Simulation summary

tetragonal IrPd8 (No. 139), (001) slab, film thickness 7.7 Å by r2SCAN -> average nearest-neighbour interatomic distance 2.661 angstrom, geometric slab thickness excluding atomic radii 5.885 angstrom, minimum nearest-neighbour distance 2.625 angstrom
tetragonal NbAu2Ag (No. 123), (110) slab, film thickness 6.1 Å by r2SCAN -> average nearest-neighbour interatomic distance 2.799 angstrom, geometric slab thickness excluding atomic radii 4.301 angstrom, minimum nearest-neighbour distance 2.668 angstrom
cubic Ni6Zn2C (No. 225), (111) slab, film thickness 12.5 Å by r2SCAN -> average nearest-neighbour interatomic distance 2.003 angstrom, geometric slab thickness excluding atomic radii 10.68 angstrom, minimum nearest-neighbour distance 1.831 angstrom
tetragonal MnCo3Al2 (No. 123), (101) slab, film thickness 8.0 Å by PBEsol -> average nearest-neighbour interatomic distance 2.400 angstrom, geometric slab thickness excluding atomic radii 7.022 angstrom, minimum nearest-neighbour distance 2.375 angstrom
monoclinic NbMo2SSe5 (No. 8), 2D form, 2-layer slab by r²SCAN+D3(BJ) -> average nearest-neighbour interatomic distance 2.493 angstrom, thickness between the outermost atoms 9.712 angstrom, average layer spacing d_avg 6.337 angstrom
rhombohedral InCrO2 (No. 166), (11-20) slab, film thickness 7.5 Å by r2SCAN -> average nearest-neighbour interatomic distance 2.007 angstrom, geometric slab thickness excluding atomic radii 5.992 angstrom, minimum nearest-neighbour distance 1.879 angstrom
tetragonal La2Pd2Ge (No. 127), (100) slab, film thickness 11.3 Å by r2SCAN -> average nearest-neighbour interatomic distance 2.803 angstrom, geometric slab thickness excluding atomic radii 10.06 angstrom, minimum nearest-neighbour distance 2.619 angstrom
GdPt2In, slab model of the (10-10) surface, roughly 8 Å in thickness, outermost Gd sites occupied by Y by PBEsol -> average nearest-neighbour interatomic distance 2.704 angstrom, thickness between the outermost atoms 6.195 angstrom, dNN between a substituted site and the rest of the film 2.759 angstrom